Simulation summary

Crystal, Space group, System, Functional, Remark, Result
Sc3SiS2, Immm, (010) surface plane, GGA-PBEsol, -, surface energy 0.79 J m⁻²
Ti2VO5, C2/c, -, "Meep, on r2SCAN+U with the gap of HSE06", -, wire-grid polarizer extinction ratio at 365 nm 0.5 dB; transmission of the wire grid at 365 nm 94 %
BaAg2SiTe4, I222, -, r2SCAN+rVV10, -, G 13 GPa; Young's modulus 34 GPa
CoPt3O6, Cmmm, "temperature: 300, mass of: Co, mass: 118.0", "Boltzmann equation in r2SCAN+U, with Co's mass set to 118", without scattering by spins, "lattice thermal conductivity along the b axis at 300 K (BTE, r2SCAN+U) with the atomic mass of one element modified 20.00 W/(m K); lattice thermal conductivity along the c axis at 300 K (BTE, r2SCAN+U, one element's mass altered) 34.25 W/(m K)"
AgReO4, I41/a, -, r2SCAN+rVV10, -, G 16 GPa; Young's modulus 44 GPa
YBi3S6, P21/m, -, "derived from AMSET without the carriers' screening of phonons (r2SCAN's bands fitted to HSE06's, with spin-orbit coupling), and from the phonons' Boltzmann equation (r2SCAN+rVV10)", -, "figure of merit zT at 900 K and optimal electron doping, with κl scaled from its 300 K value 0.263"
Sc4CSb2, I4/mmm, -, GGA-PBEsol, -, ρ 5.10 g/cc; decomposition energy (negative if stable) -18 meV atom⁻¹; density of states at the Fermi level 0.99 per eV per atom
LaHf3N4, R-3m, -, r²SCAN, -, ρ 11.73 g/cc; decomposition energy (negative if stable) 21 meV atom⁻¹; cohesive energy (E_coh) 7.11 eV per atom; density of states at the Fermi level 0.25 per eV per atom
BaSrAuSi3, Fmmm, -, r²SCAN, -, B0 66 GPa
Zn3Al2Te6, C2, "gap: G0W0, wavelength: 532, height: 106", "MPB, on r2SCAN with the gap of G₀W₀@r2SCAN", -, smallest centre-to-centre separation of a waveguide pair at λ = 532 nm 489 nm
Cs2Te3, Cmc21, -, DD-RSH-CAM with spin-orbit coupling, -, "calculated DD-RSH-CAM direct–fundamental gap difference Eg,dir − Eg 0.00 eV"
In2SbTe, P4/mmm, -, r²SCAN, -, average volume per atom 29.0 Å³ per atom
NaLaSe4, P4/nbm, -, r2SCAN+rVV10, -, net magnetic moment μ 0.00 μB per atom
ScTi5N6, C2/m, (131) surface plane, r²SCAN, -, surface energy 1.47 J m⁻²
CuGeO3, R-3, -, r2SCAN+U, -, G 25 GPa; Young's modulus 69 GPa
Cu2O, Pn-3m, (110) surface plane, r²SCAN, -, surface energy 0.99 J m⁻²
Th2In, I4/mcm, (201) surface plane, r²SCAN, -, surface energy 1.21 J m⁻²
CaPb2O3, Pnma, -, strained cells' stresses (r2SCAN), -, longitudinal (P-wave) modulus fed into AMSET 52 GPa
Ba4Zr3O10, I4/mmm, -, HSE06, -, calculated lowest direct bandgap 4.90 eV; bandgap calculated with spin–orbit coupling (SOC) 4.71 eV
A15 V3Ir, Pm-3n, (221) surface, r²SCAN, -, work function Φ 4.11 eV
Ba2Sr3Nb10O30, P1, -, r²SCAN, -, average volume per atom 14.0 Å³ per atom
LuTa3O9, P21/m, -, Boltzmann equation in r2SCAN, -, "fraction of the phonon thermal conductivity carried by interband tunneling at 300 K (r2SCAN BTE) 10.39 %; lattice thermal conductivity anisotropy ratio κ_max/κ_min at 300 K (BTE, r2SCAN) 1.67; smallest eigenvalue of the κL tensor at 300 K (r2SCAN-BTE) 4.64 W/(m K); mean relative spectral width of the phonon modes at 300 K from Boltzmann transport theory at the r²SCAN level 2.22 %; avg. lattice thermal conductivity (LTC) at 300 K with the r2SCAN meta-GGA 5.74 W/(m K)"
PbO2, Pnma, (101) surface plane, r²SCAN, -, surface energy 0.52 J m⁻²
ZnBe2Te3, Cc, -, Slack's formula on r2SCAN's elastic constants, -, "κL (Slack, 300 K) 5.64 W/(m K)"